Calculated properties

Calculations on V3O4F2 in Pc with r²SCAN+U shifted to the HSE06 gap yield a 589 nm index of refraction with vibration direction approximately normal to (100) of 2.58, a RI at 589 nm (4° from the c axis) of 3.20 and a nb(589 nm) of 4.06. With r²SCAN+rVV10 shifted to the HSE06 gap, we obtain for NaBiSnS3 in P21/m a n (λ = 589 nm, E at 45° to a) of 3.44, a nb(589 nm) of 3.47 and a RI at 589 nm (31° from the c axis) of 3.68. Calculations on potassium lithium indium arsenide (KLiInAs2) in C2/m with r²SCAN+rVV10 shifted to the HSE06 gap yield a nb(589 nm) of 2.89, a n (λ = 589 nm, E at 44° to a) of 3.15 and a RI at 589 nm (22° from the c axis) of 4.02. Calculations on NaBi2OsO6 in R3 with r²SCAN shifted to the HSE06 gap yield a refractive index at 589 nm (E ⊥ c) of 3.00 and an index of refraction along c at a wavelength of 589 nm of 2.74.